DFT results

Task: estimate the PET-MAD-S 1.6 (machine-learned potential) result for L12 Pt3Ag [Pm-3m] (+1.5% uniaxial strain along [111]).
Answer: ΔE vs. the undeformed cell 1.840 meV per atom and uniaxial stress σ (positive in tension) 2.444 GPa

Q: What does HSE06 give for Sr2Ca2Sb2S [I4/mmm] (+6.75% shear strain between [001] and [110])?
A: The calculated lowest direct band-gap energy E_dir is 1.701 eV, the direction-averaged hole mass mh (harmonic mean) is 0.335 mₑ, the ΔE vs. the undeformed cell is 9.229 meV per atom and the shearing stress is 1.326 GPa.

Task: estimate the PBEsol result for Cs2TaOCl5 [I4mm].
Answer: ΔHf -2.0 eV/atom

Task: estimate the PBEsol result for Ca2Au5Al2 [P4/mmm].
Answer: volume per atom 20 Å3/atom

Task: estimate the HSE06 result for CaTl2Se2O8 [R-3m] (on the lattice of SrTl2Se2O8).
Answer: conduction-band effective mass 1.12 mₑ

Task: estimate the r2SCAN result for La2Pd3CuAl4 [P-4m2].
Answer: ΔHf -0.8 eV/atom

Q: What does r2SCAN give for Ca8Co [Fm-3m] (+1.5% uniaxial strain along [110])?
A: The ΔE vs. the undeformed cell is 0.798 meV per atom and the uniaxial stress σ (positive in tension) is 0.410 GPa.

In experiments on Mg2SiO4 (forsterite, Pnma), the refractive index is 1.63 (at 589 nm, single value).
Task: estimate the PBEsol result for Mg2SiO4 [C2/m].
Answer: optical absorption threshold at 10 per micron 5.693 eV, reflectance (589 nm) 8.844 %, refractive index n (λ = 589 nm) 1.847, k (589 nm) 0.000, refractive index n (λ = 193 nm) 2.113 and k (193 nm) 0.226

Q: What does r2SCAN give for BaCaHgP2 [P1] (P1 order with 57% unlike pairs)?
A: The total energy with respect to the Cmc21-ordered phase is 52.15 meV per atom.

Task: estimate the OFR2 result for AuTl [Pnma].
Answer: volume per atom 23 Å3/atom

Task: estimate the r2SCAN result for WNb2S4Se2 [P3m1] (remark: doubtful: it includes the strain energy of another functional's geometry).
Answer: ΔHf -1.0 eV/atom

Task: estimate the LDA result for MgZn2S3 [C222_1] (remark: doubtful: it includes the strain energy of another functional's geometry).
Answer: ΔHf -1.1 eV/atom

Task: estimate the evGW0@r²SCAN result for ZrSiS4 [I41/amd].
Answer: calculated energy band gap 2.8 eV

Task: estimate the LDA result for TaCrPt6 [P-6m2].
Answer: total magnetic moment per atom 0.4 μB/atom

Q: What does r²SCAN+D3(BJ) give for TiSn2S3Se3 [R3] (+1% uniaxial strain along [11-20])?
A: The ΔE vs. the undeformed cell is 0.678 meV per atom and the uniaxial stress σ (positive in tension) is 0.977 GPa.

Task: estimate the HSE06+D3 result for C2H8CdI2N4O2 [P2_1/c].
Answer: calculated energy band gap 4.1 eV

Q: What does HSE06 give for PbCu3S2Se2 [Fmm2]?
A: The calculated energy band gap is 0.0 eV.

Task: estimate the HSE06 result for NaTlIn2Cl4 [P2/m].
Answer: conduction-band effective mass 0.46 mₑ

Q: What does PET-MAD-S 1.6 (machine-learned potential) give for ordered InP0.5As0.5 [Pm]?
A: The volume per atom is 27 Å3/atom.

Q: What does Stillinger-Weber (force field) give for wurtzite CdSe [P63mc] (+1.2% uniaxial strain along [1-100])?
A: The ΔE vs. the undeformed cell is 0.997 meV per atom and the uniaxial stress σ (positive in tension) is 0.964 GPa.

Q: What does BLYP give for Li2Al2SeS3 [Amm2] (P1 order with 50% unlike pairs) (remark: doubtful: it includes the strain energy of another functional's geometry)?
A: The ΔHf is -1.3 eV/atom.

Q: What does r²SCAN+D3(BJ) give for GeBiSe [C2/m]?
A: The volume per atom is 30 Å3/atom.

Q: What does rev-vdW-DF2 give for TaTi2Se4Te2 [P3m1]?
A: The volume per atom is 24 Å3/atom.

Q: What does MACE-MPA-0 (machine-learned potential) give for Hf8Ta [I4/mmm]?
A: The single-crystal elastic constant C44 is 44.53 GPa, the VRH Poisson's ratio is 0.412, the longitudinal wave velocity of the polycrystalline aggregate is 3.321 km s⁻¹, the polycrystalline transverse sound velocity is 1.287 km s⁻¹ and the θD from elastic constants is 155.6 K.